DFT results

Task: estimate the r²SCAN result for the calcium niobium oxide CaNbO₃ (#62).
Answer: L* 40, a* value 53, CIELAB b* 24 and CIE 1976 a,b chroma 58

Q: What does r²SCAN+rVV10 give for the rubidium lead cerium sulfide Rb₃Pb₂CeS₆ (#12)?
A: The L* is 51, the a* value is 8, the CIELAB b* is 1 and the CIE 1976 a,b chroma is 8.

Task: estimate the r²SCAN result for Ni₂Pt₃Zn intermetallic (#123).
Answer: L* 83, a* value -1, CIELAB b* 0.00 and CIE 1976 a,b chroma 1

Q: What does r²SCAN give for YSc₂MgPt₂ intermetallic (#164)?
A: The L* is 75, the a* value is -1, the CIELAB b* is 12 and the CIE 1976 a,b chroma is 12.